Computed values

crystal	case	theory	remark	a-axis soft-mode frequency [1/cm]	ω_soft (E ∥ b) [1/cm]	soft phonon frequency for polarization along c [1/cm]	soft-mode dielectric strength normalised to the sum over all polar phonons (E ∥ a)	Δε_soft/ε_ion along b	soft-mode fraction of the ionic dielectric constant along c
BaTiO₃ in the perovskite structure with 3 La and 3 Al substituting for Ba and Ti, respectively, per 8 f.u.	solid solution modeled by a single SQS, zero applied stress, Cm space group, a ≤ b ≤ c in pseudocubic notation	r2SCAN+rVV10	this method missed its lab check; the cell is polar, so this may be a frozen ferroelectric's response	135	62	62	0.24	0.46	0.46
Ruddlesden-Popper Ba4Zr3O10	(001) film at +2% biaxial strain, space group Cmce, the ideal Ruddlesden-Popper cell's axes a ≤ b	PBEsol	the same calculation in r2SCAN+rVV10 missed its lab check; its symmetry isn't settled; r2SCAN+rVV10 missed a lab check of how strain shifts anatase's soft mode	54	54	111	0.62	0.62	0.12